Simulation summary

[HSE06] CaMgAu2 in R-3m, (10-10) surface, 9.4 Å film: mean density of states in a window of roughly ±0.2 eV centred on E_F = 0.342 states/eV per atom
[PBEsol] beta-O3Te, silicon at the tellurium position, 1/8 substitution: total magnetic moment per cell = 1.999 Bohr magnetons, largest atomic spin magnetic moment = 0.259 Bohr magnetons
[MACE-MPA-0 (machine-learned potential)] rhombohedral HfIr3WZr in #160: Hill-averaged shear modulus G_H = 100.7 GPa, Young's modulus E in the Hill approximation = 266.9 GPa, Γ-point frequency of the computational cell's topmost phonon branch = 227.7 1/cm, Voigt-Reuss-Hill Poisson ratio ν_VRH = 0.326, v_L (polycrystal) = 4.852 km/s, transverse elastic wave velocity in the polycrystal = 2.466 km/s
[vdW-DF2] Ti4AuSbN2 in P-6m2, Pb substituting for Sb, 1 in 4: mean density of states in a window of roughly ±0.4 eV centred on E_F = 0.753 states/eV per atom
[PBEsol] orthorhombic Ca2CdSb2 in #62, (100) face, slab thickness = 10.7 Å: VBM depth below vacuum = 3.21 eV
[r²SCAN] tetragonal Ga2LaPd2 in #129, (100) face, slab thickness = 6.6 Å: surface energy = 1.15 J m⁻²
[HSE06] orthorhombic B4Mn in #58, (010) face, slab thickness = 8.0 Å (remark: doubtful): work function φ = 5.75 eV
[HSE06] orthorhombic MgSe2TeZn2 in #44, (100) face, slab thickness = 4.1 Å: average nearest-neighbor distance = 2.444 Å, film thickness (nucleus to nucleus) = 2.852 Å, separation of the closest pair of atoms = 2.381 Å
[HSE06] Ti5Ge3 in P-31m, Sn substituting for Ge, 1 in 18: mean density of states in a window of roughly ±0.4 eV centred on E_F = 0.435 states/eV per atom
[r²SCAN] tetragonal B2Ti3 in #127, neutral titanium vacancy defect (12-fold site), 30-atom simulation cell: mean density of states in a window of roughly ±0.4 eV centred on E_F = 0.818 states/eV per atom
[r²SCAN] tetragonal CdRb2SnTe4 in #121, neutral cadmium vacancy defect, 32-atom simulation cell: mean outward NN displacement Δr around the defect = 0.159 Å, maximum change in position of a host atom = 0.201 Å
[r²SCAN] Y2Pd4ZnSi3 in P-4m2, Au substituting for Zn, 1 in 4: substitution energy E_sub = 0.77 eV